First-principles data

Co1 Ge1 Hf1 (P-62m, #189) was studied in r2SCAN, where its near-Fermi-level density of states (DOS, window half-width ≈ 0.4 eV) equals 0.420 states/eV per atom, its spin polarization around the Fermi energy equals -30.66 % and its max. atomic spin moment m$_{s}$ equals 1.267 μB.

Within r2SCAN, a neutral Pt vacancy (12-fold site) in CrPt5As (P4/mmm) (28-atom cell) is found to have a near-Fermi-level density of states (DOS, window half-width ≈ 0.4 eV) of 0.657 states/eV per atom, a spin polarization around the Fermi energy of 58.01 %, a total spin magnetic moment of the cell of 13.48 μB and a max. atomic spin moment m$_{s}$ of 3.304 μB.

Within r2SCAN+rVV10, the neutral Si vacancy (V$_{Si}$) in tricopper silicide (C2/m, #12) (supercell size: 32 atoms) is found to have a near-Fermi-level density of states (DOS, window half-width ≈ 0.4 eV) of 0.279 states/eV per atom.

NbWS3Te (Pm) was studied in r2SCAN, where its near-Fermi-level density of states (DOS, window half-width ≈ 0.4 eV) equals 0.421 states/eV per atom.

Within WC, PdNF (P-1) is found to have a near-Fermi-level density of states (DOS, window half-width ≈ 0.4 eV) of 0.311 states/eV per atom.

Within HISS, a neutral Si-on-Ni antisite defect (Si$_{Ni}$) in Hf4 Ni1 Si1 (P4/mcc, #124) (supercell size: 24 atoms) is found to have a near-Fermi-level density of states (DOS, window half-width ≈ 0.4 eV) of 0.610 states/eV per atom.

A neutral Ga-on-Y antisite in YGa5Al (P4/mmm) (28-atom cell) was studied in HSE06, where its near-Fermi-level density of states (DOS, window half-width ≈ 0.4 eV) equals 0.339 states/eV per atom.

Pd on the Pt site (Pd$_{Pt}$) in L12 CoPt$_{3}$ (1 in every 24 substituted) was studied in r2SCAN+rVV10, where its near-Fermi-level density of states (DOS, window half-width ≈ 0.4 eV) equals 0.788 states/eV per atom, its spin polarization around the Fermi energy equals -18.18 %, its total spin magnetic moment of the cell equals 23.56 μB and its max. atomic spin moment m$_{s}$ equals 2.278 μB.

Within HSE06, Al1 Pt2 (Fm-3m, #225) is found to have a near-Fermi-level density of states (DOS, window half-width ≈ 0.4 eV) of 0.235 states/eV per atom.

Within v2-sregTM, Rh on the Ti site (Rh$_{Ti}$) in C15 TiCr$_{2}$ (1 in every 8 substituted) is found to have a near-Fermi-level density of states (DOS, window half-width ≈ 0.4 eV) of 0.867 states/eV per atom.

Within PBEsol, Cu2 Ni2 Pd1 Sc1 (Imm2, #44) is found to have a near-Fermi-level density of states (DOS, window half-width ≈ 0.4 eV) of 0.800 states/eV per atom and an excess enthalpy over a mechanical mixture of F-43m ScPdNi$_{4}$ and F-43m ScPdCu$_{4}$ of -10.66 meV atom⁻¹.

Pd8 Ti1 (I4/mmm, #139) was studied in r2SCAN, where its near-Fermi-level density of states (DOS, window half-width ≈ 0.4 eV) equals 0.870 states/eV per atom.

Within HISS, antiperovskite Ce$_{3}$AlC is found to have a near-Fermi-level density of states (DOS, window half-width ≈ 0.4 eV) of 0.450 states/eV per atom, a spin polarization around the Fermi energy of 1.07 % and a max. atomic spin moment m$_{s}$ of 0.934 μB.

Within HSE06, Pt substituting for Mn (4-fold site) in YMn7O12 (Im-3) (1 in 14) (remark: not the ground state) is found to have a near-Fermi-level density of states (DOS, window half-width ≈ 0.4 eV) of 0.100 states/eV per atom, a spin polarization around the Fermi energy of 100 %, a total spin magnetic moment of the cell of 51 μB and a max. atomic spin moment m$_{s}$ of 3.670 μB.

Within r2SCAN+rVV10, Al2 Co1 Cu1 Ir2 Ti2 (P-4m2, #115) is found to have a near-Fermi-level density of states (DOS, window half-width ≈ 0.4 eV) of 0.470 states/eV per atom, a spin polarization around the Fermi energy of 33.41 % and a max. atomic spin moment m$_{s}$ of 1.455 μB.

In substituting for Mg (7-fold site) in Mg4PdZn2 (R-3m) (1 in 16) was studied in HSE06, where its near-Fermi-level density of states (DOS, window half-width ≈ 0.4 eV) equals 0.289 states/eV per atom.

La6 S2 Sb1 Te3 (C2/m, #12) was studied in WC, where its near-Fermi-level density of states (DOS, window half-width ≈ 0.4 eV) equals 0.538 states/eV per atom.

Within optB88-vdW, Li on the Ta site (Li$_{Ta}$) (site 2 of 2) in 4Hb-tantalum disulfide (1 in every 12 substituted) is found to have a near-Fermi-level density of states (DOS, window half-width ≈ 0.4 eV) of 0.491 states/eV per atom.

Within BEEF-vdW, P on the S site (P$_{S}$) (site 3 of 3) in Ag3 S3 Te1 (P2$_{1}$/m, #11) (1 in every 12 substituted) is found to have a near-Fermi-level density of states (DOS, window half-width ≈ 0.4 eV) of 0.208 states/eV per atom.

Cu6 Ga6 Y1 (C2/m, #12) was studied in PBEsol, where its near-Fermi-level density of states (DOS, window half-width ≈ 0.4 eV) equals 0.257 states/eV per atom.

Within PBEsol, the neutral Ni vacancy (V$_{Ni}$) in Co1 Fe1 Ni1 O4 (Imma, #74) (supercell size: 28 atoms) (remark: doubtful: the moment doesn't fit the electron count, so bands are partly filled on this k-mesh) is found to have a near-Fermi-level density of states (DOS, window half-width ≈ 0.4 eV) of 0.573 states/eV per atom, a spin polarization around the Fermi energy of 5.72 %, a total spin magnetic moment of the cell of 12.46 μB and a max. atomic spin moment m$_{s}$ of 3.238 μB.

Within HSE06, Zr4FeCo (I422) is found to have a near-Fermi-level density of states (DOS, window half-width ≈ 0.4 eV) of 0.651 states/eV per atom.

LaY2Fe9 (R-3m) was studied in SCAN+rVV10, where its near-Fermi-level density of states (DOS, window half-width ≈ 0.4 eV) equals 0.824 states/eV per atom, its spin polarization around the Fermi energy equals -55.02 % and its max. atomic spin moment m$_{s}$ equals 2.563 μB.

The neutral Ir vacancy (V$_{Ir}$) (site 1 of 2) in Ir6 Ta1 Zr1 (P4/mmm, #123) (supercell size: 32 atoms) was studied in LDA, where its near-Fermi-level density of states (DOS, window half-width ≈ 0.4 eV) equals 0.626 states/eV per atom.

Cd on the Ag site (Cd$_{Ag}$) in φ-AgIn$_{2}$ (1 in every 8 substituted) was studied in PBEsol, where its near-Fermi-level density of states (DOS, window half-width ≈ 0.4 eV) equals 0.382 states/eV per atom.

A neutral La-on-Ru antisite defect (La$_{Ru}$) (7-fold site) in La8 Pt2 Ru3 (P-1, #2) (supercell size: 26 atoms) was studied in HISS, where its near-Fermi-level density of states (DOS, window half-width ≈ 0.4 eV) equals 0.667 states/eV per atom.

Hf1 Rh12 Sc2 Zr1 (I4/mmm, #139) was studied in SG4, where its near-Fermi-level density of states (DOS, window half-width ≈ 0.4 eV) equals 0.978 states/eV per atom.

Sc on the Zr site (Sc$_{Zr}$) in Co4 Nb1 Zr1 (F-43m, #216) (1 in every 4 substituted) was studied in PBEsol, where its near-Fermi-level density of states (DOS, window half-width ≈ 0.4 eV) equals 1.351 states/eV per atom, its spin polarization around the Fermi energy equals -6.17 %, its total spin magnetic moment of the cell equals 2.858 μB and its max. atomic spin moment m$_{s}$ equals 0.214 μB.

Within revTPSS, a neutral Ti-on-Ge antisite defect (Ti$_{Ge}$) in Ge1 Pd1 Ti1 (P-6m2, #187) (supercell size: 36 atoms) is found to have a near-Fermi-level density of states (DOS, window half-width ≈ 0.4 eV) of 0.736 states/eV per atom.

Within HSE06, Fe3 Mn1 Ni1 (R3m, #160) is found to have a near-Fermi-level density of states (DOS, window half-width ≈ 0.4 eV) of 0.436 states/eV per atom, a spin polarization around the Fermi energy of -29.35 % and a max. atomic spin moment m$_{s}$ of 3.471 μB.

Within PBEsol, the neutral Si vacancy (V$_{Si}$) (next to 2 C) in C1 Si3 (Cmcm, #63) (supercell size: 32 atoms) is found to have a near-Fermi-level density of states (DOS, window half-width ≈ 0.4 eV) of 0.207 states/eV per atom.

Within PBEsol, Sr3ZrFe2O9 (P-3m1) is found to have a near-Fermi-level density of states (DOS, window half-width ≈ 0.4 eV) of 0.312 states/eV per atom, a spin polarization around the Fermi energy of -26.70 % and a max. atomic spin moment m$_{s}$ of 2.178 μB.